{"compound": "reaction Si(CH3)3(N(C(CH3)(NCH3))(CH3))* → Me-amd* + Si(CH3)3* on Ru(0001)", "system": "Me-amd: N,N'-dimethylacetamidinate", "method": "RPBE//rev-vdW-DF2", "transition-state energy referenced to the vapour-phase reactant [eV]": 1.64}
{"compound": "Y-doped monoclinic Hf0.5Zr0.5O2 (P21/c) with Y on 6.25% of cation sites and charge-compensating vacancies on 1.56% of O sites", "system": "stress-free, one quasi-random Hf15Zr15Y2O63 cell", "method": "hybrid DFT (HSE06)", "remark": "not checked against measurements", "shortest axis of the pseudocubic unit cell [Å]": 5.170, "intermediate pseudocubic lattice constant [Å]": 5.195, "max(apc, bpc, cpc) [Å]": 5.332}